According to r2SCAN meta-GGA, the fcc Ir Σ7(321)[-111] symmetric tilt GB with B solute (interstitial segregant, 1.21 atoms/nm² of boundary) has a shortest B–Ir interatomic distance of 2.17 Å, a boron solute charge by Bader partitioning of 0.28 e and an additional expansion perpendicular to the boundary plane vs. the clean boundary of 0.04 Å.